Calculated properties

crystal; case; method; remark; electron energy at the peak of the ionisation cross section [eV]
gaseous Si(GeH3)(NMe2)3; name: tris(dimethylamino)(germyl)silane; binary-encounter-Bethe (BEB) theory on Hartree-Fock orbitals with an ωB97M-V threshold; not checked against measurements; 73